We ran r²SCAN+rVV10 on the P6/mmm LaZn5(0001)/R-3c RhF3(01-12) interface (remark: this method failed a lab check: work of separation) and found that its work of separation is 2.82 J/m².
We ran r²SCAN+rVV10 on P4/nmm InBi(102) on Fm-3m Ba2MgWO6(111) and found that its shortest distance across is 2.15 Å and its interface dipole is 1.92 eV.
We ran r²SCAN+rVV10 on the I-4 Ni3P(110)/Pbca PdSe2(001) interface (remark: this method failed a lab check: work of separation) and found that its work of separation is 1.19 J/m².
We ran r²SCAN+rVV10 on Im-3m Ir3Ge7(110) on F-43m AlSb(110) and found that its shortest distance across is 2.42 Å and its interface dipole is 0.13 eV.
We ran r²SCAN with HSE06 band edges on LaSn3 on InGaAs2(001) (remark: this method failed its lab check) and found that its electron barrier is -0.45 eV and its hole barrier is 0.97 eV.
We ran hybrid DFT (HSE06) on a substitutional Sc impurity (Al or Ga site) at the Al0.5Ga0.5As/GaAs(001) interface (1.56×10¹⁴ cm⁻²) and found that its energy relative to the main interface site (in place of Ga, in the interior of GaAs) is 0.09 eV, its energy relative to the main interface site (in place of Ga, in the second atomic layer of GaAs) is 0.05 eV, its energy relative to the main interface site (in place of Ga, in the first atomic layer of Al0.5Ga0.5As) is 0.00 eV and its energy relative to the main interface site (in place of Ga, in the interior of Al0.5Ga0.5As) is -0.03 eV.
When GaN(10-10) with a LaTe overlayer is calculated with r²SCAN with HSE06 band edges (remark: this method failed its lab check), the electron barrier is 1.14 eV and the hole barrier is 2.01 eV.
When the P63/mmc Ta4AlC3(0001)/F-43m CuI(111)A interface is calculated with r²SCAN+rVV10, the shortest distance across is 2.63 Å and the interface dipole is 0.95 eV.
We ran r²SCAN with HSE06 band edges on AgNb on amorphous Al2O3 (remark: a learned potential made the glass; doubtful) and found that its hole barrier is 4.332 eV.
When Se-for-As substitution at the TiN/In0.5Ga0.5As interface, TiN(001) ∥ In0.5Ga0.5As(001) (1.44×10¹⁴ cm⁻²) is calculated with DFT (r2SCAN) (remark: the reference site may not be converged; an idealized interface; this method failed its lab check on Si and Ge), the segregation energy (from the interior of In0.5Ga0.5As) is -1.16 eV.
When Pnma Cs2S(100) with a Pm-3m LaZn(100) overlayer is calculated with r²SCAN+rVV10 with HSE06 band edges (remark: this method failed a lab check: a barrier's change between two metals on one substrate), the electron barrier is 1.51 eV and the hole barrier is 1.71 eV.
When Fm-3m Pb(100) on I-42m Zr3GeO8(001) is calculated with r²SCAN+rVV10, the shortest distance across is 2.77 Å and the interface dipole is 0.06 eV.